At the PBE0-D3(BJ)//ωB97X-D3(BJ) level, the gas-phase dissociative electron attachment e⁻ + n-Si4H10 → SiH3SiH2SiH2⁻ + SiH3 (parent molecule: tetrasilane) (remark: not checked against measurements) shows an E_th (thermochemical, 0 K) of 1.17 eV.

According to PBE0-D3(BJ)//ωB97X-D3(BJ), the gas-phase dissociative ionization e⁻ + MgMe(OH) → Mg(OH) + CH3⁺ + 2 e⁻ (remark: not checked against measurements) has an E_th (thermochemical, 0 K) of 12.58 eV.

According to B2GP-PLYP-D3(BJ)//ωB97X-D3(BJ), the gas-phase dissociative electron attachment e⁻ + Ta(NtBu)(NEtMe)3 → Ta(NEtMe)3 + NtBu⁻ (remark: not checked against measurements) has an E_th (thermochemical, 0 K) of 6.26 eV.

According to r²SCAN-D4//ωB97X-D3(BJ), the gas-phase dissociative electron attachment e⁻ + MoMeCl → MoCl + CH3⁻ (remark: not checked against measurements) has an E_th (thermochemical, 0 K) of 2.35 eV.

According to r²SCAN-D4//ωB97X-D3(BJ), the gas-phase dissociative ionization e⁻ + RuCl(OH) → Ru(OH) + Cl⁺ + 2 e⁻ (remark: not checked against measurements) has an E_th (thermochemical, 0 K) of 17.41 eV.

According to ωB97M-V//ωB97X-D3(BJ), the SiClBrI + I⁻ channel of DEA to gaseous SiClBrI2 (remark: not checked against measurements) has an E_th (thermochemical, 0 K) of 0.00 eV.

According to CCSD(T)//ωB97X-D3(BJ), electron-impact ion-pair formation from gas-phase IrH2Cl giving IrHCl⁺ and H⁻ (remark: not checked against measurements) has an E_th (thermochemical, 0 K) of 11.47 eV.

At the B2GP-PLYP-D3(BJ)//ωB97X-D3(BJ) level, the gas-phase ion-pair formation e⁻ + iPr-amd → CH3CHNC(CH3)NCH(CH3)2⁺ + CH3⁻ + e⁻ (parent molecule: the neutral radical of the N,N'-diisopropylacetamidinato ligand) (remark: not checked against measurements) shows an E_th (thermochemical, 0 K) of 8.96 eV.

According to B2GP-PLYP-D3(BJ)//ωB97X-D3(BJ), the gas-phase dissociative electron attachment e⁻ + SiCl3(StBu) → SiCl3⁻ + StBu (remark: not checked against measurements) has an E_th (thermochemical, 0 K) of 0.87 eV.

According to r²SCAN-D4//ωB97X-D3(BJ), the gas-phase dissociative ionization e⁻ + WOCl4(PMe3) → WCl4(PMe3)⁺ + O + 2 e⁻ (remark: not checked against measurements) has an E_th (thermochemical, 0 K) of 12.97 eV.

According to CCSD(T)//ωB97X-D3(BJ), the In(NH2)2⁺ + Cl + 2e⁻ channel in electron ionization of gaseous InCl(NH2)2 (remark: not checked against measurements) has an E_th (thermochemical, 0 K) of 10.75 eV.

At the r²SCAN-D4//ωB97X-D3(BJ) level, the gas-phase ion-pair formation e⁻ + WCl5(SMe2) → WCl5⁻ + Me2S⁺ + e⁻ (remark: not checked against measurements) shows an E_th (thermochemical, 0 K) of 6.22 eV.